aluminum oxide, O primary knock-on atom (PKA), corundum structure, bonded to 4 Al, 190-atom cell at 0 K, kicked along [1 -0.64 -0.36 -0.5], 54° from pointing at a bonded neighbour, on a line that passes 0.7 Å from the O atom 2.6 Å ahead, one trajectory after a recoil of 32.6 eV by r2SCAN molecular dynamics -> final N_vac(Al) 0.00, final N_vac(O) 1, final N_int + N_off-site + N_antisite 2, N_repl (same-species replacements) 1, final PKA distance d_final from its starting site 2.6 Å